Computed values

1. Fe$_2$InCl$_8$ (Cm): r2SCAN+U+rVV10 m$_e$* 11.00 m₀
2. K5Tl(CO3)Se3 (P-1): r²SCAN m$_e$* 0.78 m₀
3. C$_6$H$_2$F$_4$ (C2/c): r2SCAN+rVV10 m$_e$* 2.60 m₀
4. Cu$_2$ZnGeTeS$_3$ (Cm): r²SCAN m$_e$* 0.18 m₀
5. C$_9$H$_9$CuNO$_2$S (P$\bar{1}$): r2SCAN+rVV10 m$_e$* 28.00 m₀
6. KBa2LaF8 (I-4m2): r²SCAN m$_e$* 23.00 m₀
7. Mg$_2$InCr$_3$S$_8$ (R$\bar{3}$m): r²SCAN m$_e$* 1.20 m₀
8. ZnPtTeO$_6$ (P4$_2$nm): r²SCAN m$_e$* 0.50 m₀
9. Rb$_2$MnSnBr$_6$ (Fm$\bar{3}$m): r2SCAN+U+rVV10 m$_e$* 0.38 m₀
10. CsRbPbF$_6$ (P312): r²SCAN m$_e$* 1.50 m₀
11. Zn2WO4 (C2/c): r2SCAN+U m$_e$* 0.95 m₀
12. RaMoO$_4$ (I4$_1$/a): r²SCAN m$_e$* 2.30 m₀
13. Pm$_2$P$_3$N$_7$ (C2/c): r²SCAN m$_e$* 1.10 m₀
14. K$_7$O$_2$BrCl$_2$ (I4/mmm): r2SCAN+rVV10 m$_e$* 0.50 m₀
15. K$_3$Mg$_2$PdF$_9$ (P$\bar{3}$m1): r²SCAN m$_e$* 12.00 m₀
16. Cr(OH)F (P2$_1$2$_1$2$_1$): r2SCAN+U m$_e$* 8.70 m₀
17. C$_5$H$_4$N$_4$O (P2$_1$/c): r2SCAN+rVV10 m$_e$* 4.20 m₀
18. AgScGeS3 (Cmcm): r²SCAN m$_e$* 0.51 m₀
19. HfSnF6 (P2/c): r2SCAN+rVV10 m$_e$* 1.20 m₀
20. MgTiRhAl (F$\bar{4}$3m): r²SCAN m$_e$* 1.50 m₀
21. C$_{12}$S$_2$Cl$_{10}$ (C2/c): r2SCAN+rVV10 m$_e$* 1.90 m₀
22. Gd$_2$SiAt$_2$ (P$\bar{3}$m1): r2SCAN+rVV10 m$_e$* 0.39 m₀
23. Ca$_2$AsP (R3m): r2SCAN+rVV10 m$_e$* 0.26 m₀
24. HgBeSe$_2$ (Pna2$_1$): r²SCAN m$_e$* 0.16 m₀
25. CaAl$_4$Se$_7$ (Pmn2$_1$): r2SCAN+rVV10 m$_e$* 0.49 m₀
26. Cs$_4$CaPb$_3$F$_{12}$ (Im$\bar{3}$m): r²SCAN m$_e$* 0.59 m₀
27. C$_{18}$H$_{10}$FeN$_6$Ni (Pnnm): r2SCAN+rVV10 m$_e$* 2.20 m₀
28. Tl$_4$Sn$_5$S$_{12}$ (P$\bar{1}$): r2SCAN+rVV10 m$_e$* 0.71 m₀
29. LiPa$_2$TaO$_8$ (Cmmm): r²SCAN m$_e$* 5.50 m₀
30. Mn6O7F5 (P1): r2SCAN+U m$_e$* 13.00 m₀
31. Rb$_2$MnGeTe$_4$ (I$\bar{4}$2m): r2SCAN+rVV10 m$_e$* 0.45 m₀
32. KLiThS$_3$ (Cmcm): r2SCAN+rVV10 m$_e$* 0.96 m₀